formula & symmetry & functional & result \\
\hline
Ga2Te5 & C2/m & BLYP & density of states N(E) averaged over approximately E$_F$ ± 0.2 eV 0.436 states/eV per atom \\
tetragonal AgSrTeI & P4/nmm, no. 129 & TPSS & computed bandgap energy 0.31 eV \\